First-principles data

NiGaSnSiO6 (space group R3)
functional: r²SCAN
remark: doubtful: the cell and its end members may not have kept one structure
NiGaSi<sub>2</sub>O<sub>6</sub>–NiGaSn<sub>2</sub>O<sub>6</sub> mixing energy (R3 endmembers as reference): 44.73 meV atom⁻¹